First-principles data

| crystal | space group | theory | result |
|---|---|---|---|
| Sc2Cu4Ga3 | Cmce | r²SCAN | worst-axis ρ_0λ 20.0 ×10⁻¹⁶ Ω m² |
| La2MgNi2 | Immm | r²SCAN | worst-axis ρ_0λ 20.9 ×10⁻¹⁶ Ω m²; transport spin polarisation 18 % |
| Ba4SiI3 | P2/c | r²SCAN+rVV10 | worst-axis ρ_0λ 49.3 ×10⁻¹⁶ Ω m² |
| BaAg2Al | R-3m | r²SCAN | worst-axis ρ_0λ 69.2 ×10⁻¹⁶ Ω m² |
| C14 TaCr2 | - | r²SCAN | worst-axis ρ_0λ 15.3 ×10⁻¹⁶ Ω m² |
| NdYbS3 | Cmcm | r²SCAN | worst-axis ρ_0λ 937 ×10⁻¹⁶ Ω m² |
| La3Ge5 | Fdd2 | r²SCAN | worst-axis ρ_0λ 47.3 ×10⁻¹⁶ Ω m² |
| CoRh4Ga5 | P4/mmm | r²SCAN | worst-axis ρ_0λ 29.6 ×10⁻¹⁶ Ω m²; transport spin polarisation 9 % |